Computed values

r²SCAN gives Tc$_4$LuGe$_2$ in Cmmm a wavelength of the dip in reflectivity of 690 nm and a reflectance at the dip minimum of 47 %.
r2SCAN+rVV10 gives Ta2TeSe2 in C2/m a wavelength of the dip in reflectivity of 390 nm and a reflectance at the dip minimum of 31 %.
r²SCAN predicts that Al$_2$AgLi$_2$ in R$\bar{3}$m has a wavelength of the dip in reflectivity of 420 nm and a reflectance at the dip minimum of 53 %.
r²SCAN gives Sc$_4$GeCAs in I4mm a wavelength of the dip in reflectivity of 720 nm and a reflectance at the dip minimum of 37 %.
r²SCAN predicts that Ru5Ir in Cm has a wavelength of the dip in reflectivity of 720 nm and a reflectance at the dip minimum of 65 %.
r²SCAN gives Zn$_2$Au$_2$MgSr in P$\bar{3}$m1 a wavelength of the dip in reflectivity of 460 nm and a reflectance at the dip minimum of 39 %.
r²SCAN predicts that Zn$_8$CaBa$_3$ in P3m1 has a wavelength of the dip in reflectivity of 450 nm and a reflectance at the dip minimum of 57 %.
r2SCAN+rVV10 gives YSrTe$_2$ in R$\bar{3}$m a wavelength of the dip in reflectivity of 610 nm and a reflectance at the dip minimum of 9 %.